r2SCAN meta-GGA predicts that monoclinic Nd1 P3 Se1 Th1 (space group P2$_1$/m) has an area-averaged γ of the equilibrium crystal shape (ECS) of 0.59 J m⁻², a largest {hkl} Wulff area fraction of 49 %, a degree of flatness of the equilibrium particle shape of 2.01, an elongation of the equilibrium morphology of 1.12, a sphericity (Wulff construction) of 0.78 and a 5 nm particle formation energy of -1.340 eV atom⁻¹.
r2SCAN meta-GGA gives Cd2SiO4 (space group Fddd) an area-averaged γ of the equilibrium crystal shape (ECS) of 0.86 J m⁻², a largest {hkl} Wulff area fraction of 70 %, a degree of flatness of the equilibrium particle shape of 1.22, an elongation of the equilibrium morphology of 1.07, a sphericity (Wulff construction) of 0.89 and a 5 nm particle formation energy of -1.983 eV atom⁻¹.
r2SCAN meta-GGA gives PbSb2O6 (space group P-31m) (face: (0 0 1)) an area-averaged γ of the equilibrium crystal shape (ECS) of 0.72 J m⁻², a largest {hkl} Wulff area fraction of 41 %, a degree of flatness of the equilibrium particle shape of 2.3, an elongation of the equilibrium morphology of 1, a sphericity (Wulff construction) of 0.84 and a 5 nm particle formation energy of -1.458 eV atom⁻¹.
r2SCAN meta-GGA predicts that LaB3O6 (space group C2/c) has an area-averaged γ of the equilibrium crystal shape (ECS) of 0.68 J m⁻², a largest {hkl} Wulff area fraction of 31 %, a degree of flatness of the equilibrium particle shape of 1.22, an elongation of the equilibrium morphology of 1.74, a sphericity (Wulff construction) of 0.83 and a 5 nm particle formation energy of -2.914 eV atom⁻¹.
r2SCAN meta-GGA gives La2O2ICl (space group P4mm) (face: (0 0 1)) an area-averaged γ of the equilibrium crystal shape (ECS) of 0.25 J m⁻², a largest {hkl} Wulff area fraction of 76 %, a degree of flatness of the equilibrium particle shape of 6.55, an elongation of the equilibrium morphology of 1, a sphericity (Wulff construction) of 0.55 and a 5 nm particle formation energy of -3.191 eV atom⁻¹.
r2SCAN meta-GGA gives SnMo$_6$S$_8$ Chevrel phase an area-averaged γ of the equilibrium crystal shape (ECS) of 0.43 J m⁻², a largest {hkl} Wulff area fraction of 66 %, a degree of flatness of the equilibrium particle shape of 1.01, an elongation of the equilibrium morphology of 1, a sphericity (Wulff construction) of 0.90 and a 5 nm particle formation energy of -0.685 eV atom⁻¹.
r2SCAN meta-GGA predicts that tetragonal Er1 H1 S1 (space group P4/nmm) has an area-averaged γ of the equilibrium crystal shape (ECS) of 0.69 J m⁻², a largest {hkl} Wulff area fraction of 45 %, a degree of flatness of the equilibrium particle shape of 2.16, an elongation of the equilibrium morphology of 1, a sphericity (Wulff construction) of 0.82 and a 5 nm particle formation energy of -1.609 eV atom⁻¹.
r2SCAN meta-GGA gives monoclinic Cu1 Li1 O2 (space group C2/m) an area-averaged γ of the equilibrium crystal shape (ECS) of 0.54 J m⁻², a largest {hkl} Wulff area fraction of 58 %, a degree of flatness of the equilibrium particle shape of 2.51, an elongation of the equilibrium morphology of 2.03, a sphericity (Wulff construction) of 0.66 and a 5 nm particle formation energy of -1.198 eV atom⁻¹.
r2SCAN meta-GGA predicts that InTaS2 (space group P-6m2) has an area-averaged γ of the equilibrium crystal shape (ECS) of 0.53 J m⁻², a largest {hkl} Wulff area fraction of 52 %, a degree of flatness of the equilibrium particle shape of 2.56, an elongation of the equilibrium morphology of 1, a sphericity (Wulff construction) of 0.80 and a 5 nm particle formation energy of -0.906 eV atom⁻¹.
r2SCAN meta-GGA predicts that zircon-type YVO$_4$ has an area-averaged γ of the equilibrium crystal shape (ECS) of 0.79 J m⁻², a largest {hkl} Wulff area fraction of 65 %, a degree of flatness of the equilibrium particle shape of 1, an elongation of the equilibrium morphology of 1.72, a sphericity (Wulff construction) of 0.84 and a 5 nm particle formation energy of -3.201 eV atom⁻¹.
r2SCAN meta-GGA predicts that BaGaSiH (space group P3m1) (face: (0 0 1)) has an area-averaged γ of the equilibrium crystal shape (ECS) of 0.75 J m⁻², a degree of flatness of the equilibrium particle shape of 1 and a 5 nm particle formation energy of -0.403 eV atom⁻¹.
r2SCAN meta-GGA predicts that trigonal Bi1 Co2 K1 O6 (space group P312) has an area-averaged γ of the equilibrium crystal shape (ECS) of 0.66 J m⁻², a largest {hkl} Wulff area fraction of 43 % and an elongation of the equilibrium morphology of 1.
r2SCAN meta-GGA predicts that tetragonal Cd1 F4 Nd4 S5 (space group P4/nmm) (face: (1 1 5)) has an area-averaged γ of the equilibrium crystal shape (ECS) of 0.61 J m⁻², a largest {hkl} Wulff area fraction of 45 %, a degree of flatness of the equilibrium particle shape of 2.04, an elongation of the equilibrium morphology of 1, a sphericity (Wulff construction) of 0.83 and a 5 nm particle formation energy of -2.873 eV atom⁻¹.
r2SCAN meta-GGA gives xenotime-type NdPO$_4$ an area-averaged γ of the equilibrium crystal shape (ECS) of 0.89 J m⁻², a largest {hkl} Wulff area fraction of 63 %, a degree of flatness of the equilibrium particle shape of 1, an elongation of the equilibrium morphology of 1.82, a sphericity (Wulff construction) of 0.84 and a 5 nm particle formation energy of -3.134 eV atom⁻¹.
r2SCAN meta-GGA predicts that monoclinic C1 K2 N2 (space group C2/m) (face: (0 0 1)) has an area-averaged γ of the equilibrium crystal shape (ECS) of 0.28 J m⁻², a largest {hkl} Wulff area fraction of 34 %, a degree of flatness of the equilibrium particle shape of 1, an elongation of the equilibrium morphology of 1.23, a sphericity (Wulff construction) of 0.82 and a 5 nm particle formation energy of -0.553 eV atom⁻¹.
r2SCAN meta-GGA predicts that tetragonal Ca2 O7 Sr1 Ti2 (space group I4/mmm) has an area-averaged γ of the equilibrium crystal shape (ECS) of 1.10 J m⁻², a largest {hkl} Wulff area fraction of 31 %, a degree of flatness of the equilibrium particle shape of 1, an elongation of the equilibrium morphology of 1.06, a sphericity (Wulff construction) of 0.89 and a 5 nm particle formation energy of -3.280 eV atom⁻¹.